First-principles data

* Pd$_3$Cu in Cmmm: LDA (remark: doubtful) ⟨v$_F$⟩ 3.375 10⁵ m/s
* CuAu-type LiBi, at a pressure of 4 GPa: r2SCAN ⟨v$_F$⟩ 15.39 10⁵ m/s
* ZrMoN$_2$ in P$\bar{3}$m1, ε$_{biax}$ = +2% in the (11$\bar{2}$0) plane: r2SCAN+rVV10 (remark: doubtful) ⟨v$_F$⟩ 3.370 10⁵ m/s
* NbN in Fm-3m: PBEsol (remark: doubtful) ⟨v$_F$⟩ 8.449 10⁵ m/s
* Ga$_2$AsBi in P$\bar{4}$m2: r2SCAN (remark: doubtful) ⟨v$_F$⟩ 9.818 10⁵ m/s
* ZrN in P6$_3$/mmc, +1% [0001] uniaxial strain: AM05 (remark: doubtful) ⟨v$_F$⟩ 4.751 10⁵ m/s
* fcc Ac: r2SCAN (remark: doubtful) ⟨v$_F$⟩ 3.640 10⁵ m/s
* delafossite PtCoO$_2$: PBEsol (remark: doubtful) ⟨v$_F$⟩ 6.513 10⁵ m/s